First-principles data

Formula  Space group  Case  Functional  Remark  Result  observed
GaAlPSb  R3m  -  PET-OMAD-S+D3(BJ) (machine-learned potential)  without LO-TO splitting  highest zone-center phonon frequency 399 cm-1  -
alpha-quartz silicon(IV) oxide  No. 152  biaxially strained by +1% in the (0001) plane  non-SCC DFTB (tight binding)  -  lowest optical phonon at the zone centre (negative if imaginary) 104.4 cm⁻¹  -
Zr5C2N3  No. 166  -  PBE  -  density of states within about 0.2 eV of the Fermi level 0.254 states/eV per atom  -
Y2InGaO6  P-6m2  -  SevenNet-0+D3(BJ) (machine-learned potential)  -  bulk modulus 156 GPa  -
HfVSiGe  No. 8  -  TPSS  doubtful  density of states within about 0.4 eV of the Fermi level 0.707 states/eV per atom  -
TiTa7  P2/m  -  EAM (force field)  -  lowest optical phonon at the zone centre (negative if imaginary) 51.53 cm⁻¹  -
Cd2ZnCl6  No. 12  biaxially strained by +0.8% in the (010) plane  HSE06@PBE  -  calculated smallest direct gap 5.038 eV  -
TaTi5C4Si2  P-3m1  -  PW91  doubtful: it includes the strain energy of another functional's geometry  formation energy -0.9 eV/atom  -
delta-Pd2Al3  No. 164  biaxially strained by +3% in the (11-20) plane  MEAM (force field)  -  energy relative to the unstrained cell 13.39 meV/atom; mean in-plane stress, positive in tension 4.564 GPa  -
hcp aluminium  No. 194  -  PBEsol  -  density 2.742 g/cm³; mean distance to the nearest neighbour 2.847 Å; lattice constant a 2.847 Å; lattice constant c 4.656 Å; mean distance from the Al site to its 12 nearest neighbours 2.848 Å  Al (cubic, Fm-3m): density 2.7 g/cm³ (293 K)
TaSiC2  R3m  -  PBE  -  volume 12 Å³/atom  -
ScAlO3  R3c  -  GW (G₀W₀@PBE)  -  calculated band gap 7.4 eV  -